Computed values

Formula; Case; Method; Remark; Result
3-atom Fe cluster adsorbed on Si(111) whose top Si atoms each carry one CH3; lowest form found, unreacted with the surface; PBEsol; "the same calculation in r2SCAN+rVV10 missed its lab check; may include a change of the surface itself; an atom lies within the surface; the lowest form lies wholly beneath the top layer; the flat form isn't level"; "binding energy per atom relative to isolated adatoms (positive = bound) 0.32 eV; detachment energy of one atom to an isolated adatom 0.72 eV"
Mn_3 on the Ru(0001) surface with θ_H = 1 ML in fcc hollows; lowest form found, unreacted with the surface; PBEsol; "the same calculation in r2SCAN+rVV10 missed its lab check; rests on an intact structure that is metastable against reacting with the surface; a cluster reacted with the surface in this method"; "binding energy per atom relative to isolated adatoms (positive = bound) 0.40 eV; detachment energy of one atom to an isolated adatom 0.79 eV; Eb/n relative to isolated gas-phase atoms (positive = bound) 3.42 eV"
Bi_3 on clean β-Si3N4(0001); lowest form found, unreacted with the surface; r²SCAN+rVV10; "this method missed its lab check; the surface is metastable, as it has a lower form"; "binding energy per atom relative to isolated adatoms (positive = bound) 0.75 eV; detachment energy of one atom to an isolated adatom 1.11 eV; Eb/n relative to isolated gas-phase atoms (positive = bound) 3.58 eV"
a 6-atom Ag cluster on hydroxylated monoclinic HfO2(-111), with 2.3 terminal OH and 2.3 bridging OH per nm²; lowest form found, unreacted with the surface; rev-vdW-DF2; the same calculation in r2SCAN+rVV10 missed its lab check; "binding energy per atom relative to isolated adatoms (positive = bound) 1.16 eV; detachment energy of one atom to an isolated adatom 1.77 eV; per-atom energy with the bulk metal as zero 0.99 eV; Eb/n relative to isolated gas-phase atoms (positive = bound) 1.78 eV; energy required to break up into separate 4- and 2-atom clusters on the surface 1.04 eV; energy required to break up into separate 3- and 3-atom clusters on the surface 1.92 eV"